## ScGaAl2N4 in P-42m, -1.5% uniaxial strain along [001]
DD-r2SCANH results
theoretical minimum direct band gap: 5.183 eV

## Ga5P2As2Sb in R3m
HSE06 hybrid DFT results
theoretical minimum direct band gap: 0.500 eV
hole effective mass mh* harmonically averaged over directions: 0.192 m_e

## Li4Se3S in P3m1, +3.6% shear strain between [0001] and [11-20]
HSE06 hybrid DFT results
theoretical minimum direct band gap: 1.365 eV
energy relative to the unstrained structure: 0.440 meV per atom
shear stress: 0.251 GPa

## β-cristobalite-type GeO2 in I-42d, +3% biaxial strain in the (001) plane, other dimensions held
DD-RSH-CAM results
theoretical minimum direct band gap: 8.589 eV
measured: unstrained GeO2 (rutile, P42/mnm): band gap = 4.6 eV

## NaLiMgS2 in I-4m2
HSE06 hybrid DFT results
theoretical minimum direct band gap: 3.839 eV

## Sr4SSe3 in Pmmm
DFT-LDA results
theoretical minimum direct band gap: 2.090 eV

## Zn2SiGeSe6 in R3, +1.5% uniaxial strain along [0001], other dimensions held
optB88-vdW+U results
theoretical minimum direct band gap: 0.320 eV

## Cs5AuO2Se in P4/mmm
DD-r2SCANH results
theoretical minimum direct band gap: 3.518 eV

## Ga4C3 in R-3m, on the lattice of Al4C3
HSE06 hybrid DFT results
theoretical minimum direct band gap: 2.552 eV

## AcSCl in F-43m, -1% biaxial strain in the (111) plane
HSE06 hybrid DFT results
theoretical minimum direct band gap: 4.830 eV
energy relative to the unstrained structure: 1.465 meV per atom
mean in-plane stress (negative in compression): -0.753 GPa

## NbRuSb half-Heusler, -1.2% biaxial strain in the (001) plane
GLLB-SC results
theoretical minimum direct band gap: 1.799 eV

## InGaS2 in R3m, -2% biaxial strain in the (0001) plane
HSE06+D3(BJ) results
theoretical minimum direct band gap: 2.459 eV

## CdZnTe2 in Pmm2, +2% biaxial strain in the (001) plane
HSE06 hybrid DFT results
theoretical minimum direct band gap: 1.657 eV
energy relative to the unstrained structure: 3.999 meV per atom
mean in-plane stress (negative in compression): 0.982 GPa

## AlB2N3 in P3m1, at 3 GPa
vdW-DF2 results
theoretical minimum direct band gap: 4.835 eV

## Cs2SiCl4Br2 in I4/mmm
HSE06 hybrid DFT results
theoretical minimum direct band gap: 4.040 eV

## InAl4As4Sb in R3m, on the lattice of InAl4P4Sb
HSE06 hybrid DFT results
theoretical minimum direct band gap: 1.743 eV